DFT results

lanthanum nickel tin germanide (LaNiSnGe2) in I4mm, tetragonal
functional: GGA-PBEsol
ρ: 7.646 g/cm^3
avg. NN distance rNN: 2.567 Å
lattice parameter a: 4.515 Å
length of lattice vector c: 9.835 Å
mean distance d_avg of the 17 nearest atoms from the La site: 3.384 Å

cobalt boride (Co2B) in Pnma, orthorhombic
functional: r²SCAN
ρ: 8.203 g/cm^3
avg. NN distance rNN: 2.061 Å
lattice parameter a: 5.156 Å
b: 3.298 Å
length of lattice vector c: 6.128 Å
closest interatomic contact involving cobalt: 2.026 Å
experiment: Co2B (tetragonal, I4/mcm): density = 8.05 g/cm³